First-principles data

DFT-r2SCAN run on In2Zr3OF12 (#166) finished: mean electron mass = 31.00 electron masses